Computed values

- ZnMnOS(11-20) slab (P3m1, No. 156), 5.5 Å slab: PBE ionization energy 4.56 eV
- SnGeO4(010) slab (P21/c, No. 14), 4.9 Å slab: PBE ionization energy 7.43 eV
- CsSbO2(001) slab (C2/c, No. 15), 9.4 Å slab: BLYP+D3 ionization energy 3.75 eV
- ZnMgO2(010) slab (Pmc21, No. 26), 16.8 Å slab: optB86b-vdW ionization energy 5.31 eV
- Al2GeSiO7(010) slab (Cm, No. 8), 7.8 Å slab: PBE0@PBE ionization energy 9.10 eV
- AlAs, film, in (110) orientation,, ~14 Å thick: PBE0@PBE ionization energy 6.13 eV
- MgCaGe(110) slab (F-43m, No. 216), 14.4 Å slab: r2SCAN ionization energy 3.72 eV
- YKS2(11-20) slab (R-3m, No. 166), 10.1 Å slab: HSE06@PBE ionization energy 5.14 eV
- Ge2PBr (Pmn21), sheet, 1 layer: rev-vdW-DF2 ionization energy 5.68 eV
- GaInAsSb(11-20) slab (P3m1, No. 156), 4.4 Å slab: PBE ionization energy 5.21 eV
- BiCdS2Br(110) slab (C2/m, No. 12), 7.8 Å slab: LDA ionization energy 6.39 eV
- TiSi3C4(11-20) slab (P3m1, No. 156), 7.8 Å slab: PBE ionization energy 4.68 eV